Simulation summary

Calculations on an antiparallel bilayer of BN with its upper layer shifted 5/12 of the cell's long diagonal from Ab Ac stacking (sites lettered from the bottom, anions in capitals, Ab Ba is at 1/3) with r2SCAN+rVV10 (remark: not checked against measurements) yield an energy relative to Ab Ba stacking of 2.49 meV per unit cell and an interlayer spacing between the facing atomic planes of 3.324 Å.